Task: estimate the DFT (LDA) result for Sc4PSe3 in No. 139 (constrained to the Sc4AsSe3 lattice).
Answer: density of states within about 0.2 eV of the Fermi energy 0.467 states/eV per atom

Task: estimate the SOGGA result for CaAu4Bi2 in No. 166.
Answer: density of states within about 0.2 eV of the Fermi energy 0.360 states/eV per atom

Task: estimate the OFR2 result for V5Pd in P4/mmm (+1.6% biaxial strain in the (001) plane).
Answer: density of states within about 0.2 eV of the Fermi energy 1.103 states/eV per atom

Task: estimate the DFT-PBEsol result for CsKAl2Pb2 in P4mm (remark: doubtful: the k-mesh, or the interpolation on it, may be too coarse).
Answer: density of states within about 0.2 eV of the Fermi energy 0.155 states/eV per atom

Q: What does MS-B86bl give for Ga3As2Se in No. 164?
A: The density of states within about 0.2 eV of the Fermi energy is 0.362 states/eV per atom.

Task: estimate the DFT (r2SCAN) result for Ta3WB3 in No. 160.
Answer: density of states within about 0.2 eV of the Fermi energy 0.397 states/eV per atom

Task: estimate the DFT-PBEsol result for NaCu4S4 in P-3m1.
Answer: density of states within about 0.2 eV of the Fermi energy 0.254 states/eV per atom

Q: What does DFT-PBEsol give for Ge3C2 in I-4m2 (on the lattice of Si3C2) (remark: doubtful)?
A: The density of states within about 0.2 eV of the Fermi energy is 0.406 states/eV per atom.

Task: estimate the BEEF-vdW result for HfMnCoSn in No. 216 (constrained to the TiMnCoSn lattice).
Answer: density of states within about 0.2 eV of the Fermi energy 0.194 states/eV per atom, mean Fermi velocity ⟨vF⟩ 1.622 10⁵ m/s, arithmetic mean of the Voigt and Reuss shear moduli 126.9 GPa, isotropic Young's modulus in the Voigt–Reuss–Hill (VRH) scheme 323.5 GPa, C11 401.3 GPa and C12 158.4 GPa

Q: What does AM05 give for TaNbInC in P-3m1?
A: The density of states within about 0.2 eV of the Fermi energy is 0.416 states/eV per atom.

Task: estimate the HISS result for Ti4GaSiC2 in No. 187.
Answer: density of states within about 0.2 eV of the Fermi energy 0.268 states/eV per atom

Task: estimate the DFT (r2SCAN) result for Co3Ni2 in No. 123 ((110) in-plane biaxial strain of +2.25%, no out-of-plane cell relaxation).
Answer: density of states within about 0.2 eV of the Fermi energy 0.770 states/eV per atom, spin polarization around the Fermi energy -63.15 % and largest single-site spin moment (m_max) 1.977 μ_B